compound, space group, case, theory, remark, result
bare Mo(110), -, "C atom (in C5H13O2Si; bonded to 2 H and 2 C) of reacted Si(nPr)(OMe)3 (split into C5H13O2Si (on Mo) and CH3O (on Mo)), coverage 0.65 per nm²", RPBE ΔSCF on r2SCAN+rVV10 geometries, not checked against measurements; other products may be lower, "core-level C 1s binding-energy shift (relative to C bonded to 2 H and 2 C in gaseous Si(nPr)(OMe)3, after adding the adsorbate-free surface's work function) -1.01 eV"
the reaction N2H4* → NH2NH* + H* on Mo/N-terminated β-Mo2N(001), -, -, RPBE//rev-vdW-DF2, -, activation barrier from the adsorbed reactant 0.67 eV; energy of the transition state relative to the gas-phase reactant -0.17 eV
amorphous In-Ga oxide (In:Ga = 1:2), -, "O atom (bonded to 3 Ga; 3.50 Å from the defect) at interstitial H (charge -1; as a hydroxyl; nearest metals In at 2.6 Å, In at 2.8 Å, Ga at 2.9 Å, Ga at 3.0 Å and Ga at 3.4 Å)", LAK on r2SCAN geometries, "such values missed their lab check; a learned potential made the glass; metals trap two of the electrons, and in HSE06 such forms are almost never as stable as charge +1", quadrupole coupling C_Q of ¹⁷O 5.81 MHz
single gas-phase pair of neutral Cs and Tl atoms, -, "lowest electronic state found, relative to the separated-atom limit", scalar-relativistic Hartree-Fock, not checked against measurements, interaction energy (0.4 Å apart) 9342.5 eV; interaction energy (0.45 Å apart) 6570.5 eV; interaction energy (0.5 Å apart) 4784.0 eV; interaction energy (0.6 Å apart) 2693.2 eV; interaction energy (0.7 Å apart) 1575.3 eV; interaction energy (0.8 Å apart) 971.5 eV
"H/Si(100)-(2×1) (1 ML, one H per dimer atom)", -, "O atom (in C2HF3O2; bonded to H and C) of reacted CF3COOH (inserted into a surface Si-Si bond), adsorbate coverage of 0.85 per nm²", PBEsol ΔSCF on r2SCAN+rVV10 geometries, not checked against measurements; other products may be lower, core-level O 1s binding-energy shift (relative to O bonded to H and C in gaseous CF3COOH) -3.35 eV
elementary step COOH* → CO2* + H* at the Ni/Si-terminated (111) surface of NiSi, -, -, RPBE//rev-vdW-DF2, not checked against measurements, reaction energy (each species adsorbed separately) -0.63 eV
aqueous cleavage of the Sn-O bond of Sn(CH3)(OH)2-OSn(OH)2CH3 (a cluster model of a tin-oxo resist) by water, -, "+3 explicit H2O, pure H2O, hydrolysis", r2SCAN-D4/SMD//B3LYP-D4, "this method missed its lab check; includes the metal's uptake of water; the metal may hold too few waters; forms with a further bridge, which can be much lower, were left out", "Gibbs energy of the reactant complex relative to the separated reactants (25 °C) -2.6 kJ/mol; Gibbs energy of the transition state relative to the separated reactants (Sn-O breaks, 25 °C) 12.6 kJ/mol; Gibbs energy of the product complex relative to the separated reactants (25 °C) 2.7 kJ/mol"
adsorbate-free Rh (111) facet, -, "C atom (bonded to 3 H and N; one of 2 alike) of intact adsorbed SiMe3(NMe2), adsorbate coverage of 1.01 per nm²", r2SCAN ΔSCF on r2SCAN+rVV10 geometries, not checked against measurements, "core-level C 1s binding-energy shift (relative to C bonded to 3 H and N in gaseous SiMe3(NMe2), after adding the adsorbate-free surface's work function) -0.62 eV; initial-state part of the C 1s shift (relative to C bonded to 3 H and N in gaseous SiMe3(NMe2), after adding the adsorbate-free surface's work function) 1.90 eV; final-state (screening) part of the C 1s shift (relative to C bonded to 3 H and N in gaseous SiMe3(NMe2), after adding the adsorbate-free surface's work function) -2.52 eV"
an adlayer of atomic N on Al/Ir-terminated IrAl(110), -, 1.02 nm² cell, rev-vdW-DF2, not checked against measurements; the surface itself rearranges, "mean formation energy per adsorbate (5.9 per nm², against N2(g)) 0.16 eV; mean formation energy per adsorbate (11.7 per nm², against N2(g)) 0.31 eV"
second transition state (TS2) for breaking the Si-N bond of the Si3N4 model cluster SiF3-NHSiH3 with H2SO4 in water, -, "3 further explicit waters, etchant at 1 mol/L, its parts already together, associative path; at this point: H transfer", ωB97M-V/SMD//B3LYP-D4, -, Si-N Wiberg bond order (bond to the leaving group) 0.65; intrinsic atomic orbital charge on the central Si 2.00 e; intrinsic atomic orbital charge on the leaving N -1.10 e
zircon-type HfSiO4, -, "point defect V_Hf, spin-polarized, total moment 1 μB at charge state -1 and 0 μB at charge state -2", DD-r2SCAN, one charge is never the lowest (negative U); such values missed their lab check, emission width at 0 K (electron capture at charge -1) 0.65 eV
isolated slab with 8 metal-atom layers built from bulk P42/nmc ZrO2 in the (112) orientation, -, "reference cell for hkl: 3.6 × 3.6 × 5.2 Å, adsorbate loading per face: 2 H2O per 37 Å²", r2SCAN on r2SCAN+rVV10 geometries, not checked against measurements; it may have no barrier to the lower form; sensitive to the arrangement of H; only metastable, magnitude of the difference between its faces' vacuum levels 0.00 eV
amorphous SiO2 with a surface F density of 4.1 nm⁻², -, "reaction F* + aniline → NHPh* + HF, supercell area 1.45 nm², p_gas = 10 Pa", transition-state theory on optB88-vdW//r2SCAN+rVV10, r2SCAN+rVV10 missed its lab check on sticking probabilities; one patch of a glass that a learned potential made; the slab has a lower form, Arrhenius activation energy of the reaction from the adsorbed state (250 °C) 1.43 eV; log10 of the rate constant of the reaction from the adsorbed state in s⁻¹ (250 °C) -2.1; log10 of the reverse rate constant in s⁻¹ (250 °C) 8.5; log10 of the reaction probability per collision (250 °C) -11.7
"InGaZnO4 (amorphous, quench rate = 270 K/ps)", -, "O atom (bonded to 1 In and 2 Ga; to 2 In and 1 Ga without the defect; 3.05 Å from the defect) at interstitial H (charge -1; as H on metal; nearest metals In at 1.8 Å, Zn at 2.1 Å, In at 2.8 Å, Ga at 3.1 Å and Zn at 3.3 Å)", r²SCAN, "not checked against measurements; a learned potential made the glass; usually not the lowest form at this charge; includes a lasting rearrangement of the glass; without the cell's charged background, about 0.2 eV higher per unit of positive charge; with the core hole its sign may differ", initial-state O 1s binding-energy shift (relative to its element's mean in the defect-free film) 0.15 eV; initial-state O 1s binding-energy shift (relative to the same atom without the defect) 0.20 eV
In-Zn-O in the amorphous phase (In:Zn at. ratio 1:1), -, "O atom (bonded to 4 In; 3.05 Å from the defect) at an O vacancy (charge +2; the missing O was bonded to 2 In and 2 Zn; nearest metals Zn at 2.1 Å, In at 2.3 Å, In at 2.5 Å, Zn at 3.0 Å and Zn at 3.1 Å)", r²SCAN, "not checked against measurements; a learned potential made the glass; without the cell's charged background, about 0.2 eV higher per unit of positive charge; with the core hole its sign may differ", initial-state O 1s binding-energy shift (relative to its element's mean in the defect-free film) 0.31 eV; initial-state O 1s binding-energy shift (relative to the same atom without the defect) 0.06 eV
zincblende BAs, -, "point defect N_As, defect charge -1, spin moment 1 μB, off-site N configuration, scattering by free carriers excluded", HSE06 (partly with r2SCAN force constants) + T-matrix and Boltzmann transport, "the same calculation in r2SCAN missed its lab check on dopants that give free carriers; leaves out scattering by the defect's spin or reorientation; from a small supercell, whose images affect the defect strongly", lattice thermal conductivity at 300 K (1e17 defects/cm³) 1590 W/(m K); lattice thermal conductivity at 300 K (1e18 defects/cm³) 1320 W/(m K); lattice thermal conductivity at 300 K (1e19 defects/cm³) 558 W/(m K); lattice thermal conductivity at 300 K (1e20 defects/cm³) 150 W/(m K); lattice thermal conductivity at 300 K (1e21 defects/cm³) 50.7 W/(m K)
"Sn-doped GaN (P63mc, 6.25% of Ga sites substituted, 2.7×10²¹ cm⁻³)", -, "periodic dopants in charge state q = 0, undoped lattice parameters from r2SCAN, w/o SOC", r²SCAN, not checked against measurements; the Fermi level is uncertain, Fermi level above the conduction band edge 1.733 eV
Ga-Zn-O in the amorphous phase (Ga:Zn at. ratio 1:2), -, "Zn atom (bonded to 4 O at 1.89 to 2.16 Å), quenched structure 1, no defects", HSE06 on r2SCAN geometries, such values missed their lab check; a learned potential made the glass, quadrupole coupling C_Q of ⁶⁷Zn -17.0 MHz
hydroxylated monoclinic HfO2 (-111) facet with 2.3 terminal OH and 2.3 μ-OH groups per nm², -, "intact adsorbed Si(nPr)Cl3, adsorbate coverage of 0.76 per nm²", r2SCAN on r2SCAN+rVV10 geometries, "at best metastable, as a reacted form is lower", shift of the vacuum level by the adsorbate (relative to the adsorbate-free surface) 0.02 eV
gaseous NbOBr3⁺, -, "doublet, cation of: tribromooxoniobium", ωB97X-D3(BJ), -, lowest Hirshfeld spin population on one Br atom 0.01; highest Hirshfeld spin population on one Br atom 0.51
the product complex of the gas-phase protolysis RuCp2 + CH3OH → Ru(CH3O)Cp + CpH, -, singlet, PW6B95-D3(BJ)//ωB97X-D3(BJ), not checked against measurements, enthalpy at 298 K relative to the separated reactants 148.7 kJ/mol
gaseous WO2Cl2, -, name: dichlorodioxotungsten, ωB97X-D3(BJ), -, Hirshfeld charge on the W atom 0.78 e; Hirshfeld charge on each O atom -0.30 e; Hirshfeld charge on each Cl atom -0.09 e
wurtzite ZnO, -, "V_Zn-N_O pair, charge -2, spin 1/2, about Cs symmetry, nucleus: Zn with 1 N at 1.90 Å and 3 O at 1.98 to 2.03 Å, 1.9 Å from the atom with the most spin, mean of 2 alike", r2SCAN on HSE06 geometries, the isotropic part lacks core polarization, isotropic ⁶⁷Zn hyperfine coupling a -34.1 MHz; axial ⁶⁷Zn hyperfine coupling b (A∥ = a + 2b) -2.70 MHz
N on O's site in amorphous In-Ga-Zn oxide (In:Ga:Zn = 1:4:1), -, "at an O site originally bonded to Ga at 1.81 Å, Ga at 1.91 Å, In at 2.12 Å", HSE06, "a learned potential made the glass; not checked against measurements, and a related check on crystals missed; one site in one model", "reaction energy of filling the O vacancy (negative if favourable) (from ½N2, charge 0 when empty and -1 when filled, Fermi level at the conduction band minimum) -0.48 eV; reaction energy of filling the O vacancy (negative if favourable) (from ½N2, charge +2 when empty and -1 when filled, Fermi level at the conduction band minimum) 0.25 eV"
"gas-phase electron–BH3(NH3) collision process yielding the BH2(NH3)⁺ fragment ion, a neutral H atom and 2 free electrons", -, -, ωB97M-V//ωB97X-D3(BJ), not checked against measurements, thermochemical threshold energy at 0 K 9.92 eV
otherwise clean 1 ML Si/Ge(001)-(2×1), -, "reaction H* + H* → H2(g) (recombinative desorption) at neighbouring atoms of two dimers in one row (Si-H and Si-H), periodic surface cell, 2.56 nm²", RPBE//r2SCAN+rVV10, "r2SCAN+rVV10 missed its lab check on barriers; a bare dimer is flat rather than buckled in some state; a state with two lone dangling bonds may have a lower, spin-polarized form", activation barrier 2.04 eV; reverse barrier (from the adsorbed products) 0.24 eV
monoclinic Ga2O3, -, "point defect C_O, ground-state configuration in each charge state", r²SCAN, not checked against measurements, relaxation volume (charge 0) 5.8 Å³; slope of the formation energy with tensile biaxial strain in the (001) plane (charge 0) -243 meV/%; slope of the formation energy with tensile strain under uniaxial stress along [100] (charge 0) -100 meV/%
"single Sn atom on free-standing graphene with a divacancy, 4 rim atoms replaced by N and O in turn", -, -, rev-vdW-DF2 on r2SCAN+rVV10 geometries, not checked against measurements, barrier to pass through the sheet from where it lands 2.24 eV
NiF(g) + e⁻ → Ni⁻(g) + F(g), -, -, PBE0-D3(BJ)//ωB97X-D3(BJ), not checked against measurements, thermochemical threshold energy at 0 K 3.14 eV
VN, P-6m2, "dissolved Al, rich limits set by the pure elements or spontaneous vacancies, ignoring other compounds", optB86b-vdW on r2SCAN geometries, not checked against measurements; a structure wasn't relaxed in its final electronic state, "equilibrium activation energy of diffusion as an interstitial, from its most stable site (V-rich) 8.32 eV; equilibrium activation energy of diffusion as an interstitial, from its most stable site (N-rich) 11.05 eV"
gaseous Ag(CNMe)⁺, -, "singlet, cation of: (methyl isocyanide)silver", ωB97X-D3(BJ), -, zero-point energy 1.292 eV; lowest harmonic wavenumber 125 cm-1; highest harmonic wavenumber 3199 cm-1
amorphous indium gallium zinc oxide with an atomic ratio of In:Ga:Zn = 2:1:1, -, "O atom (bonded to 2 In and 1 Zn; 2.77 Å from the defect) at an O vacancy (charge 0; the missing O was bonded to 3 In and 1 Zn; nearest metals Zn at 1.8 Å, In at 1.9 Å, In at 2.1 Å, In at 2.2 Å and In at 3.6 Å)", r²SCAN, not checked against measurements; a learned potential made the glass; includes a lasting rearrangement of the glass; with the core hole its sign may differ, initial-state O 1s binding-energy shift (relative to its element's mean in the defect-free film) -0.65 eV; initial-state O 1s binding-energy shift (relative to the same atom without the defect) 0.07 eV